Calculated properties

luzonite-type Ga<sub>0.75</sub>Al<sub>0.25</sub>As, Ge dopant on an Al site (Ge<sub>Al</sub>), chemically ordered alloy by DFT (r2SCAN) => Bader charge on Ge for defect charge state q = +1 0.54 e, Bader charge on Ge for defect charge state q = 0 0.48 e
bare r-GeO<sub>2</sub>(110) (r = rutile), top Ge atom (originally bonded to 5 O) carrying 3 HCOO (the surface has 3 H on its O atoms), simulation cell with a 1.43 nm² cross-section parallel to the surface by r2SCAN+rVV10 (remark: a state may be metastable; sensitive to the slab's thickness) => Ge Bader charge 2.57 e, total Bader charge on the ligands -1.99 e, displacement of the Ge atom away from the surface 1.73 angstrom, shortest Ge-surface bond distance, d<sub>min</sub> 1.88 angstrom, no. of Ge-surface bonds left 3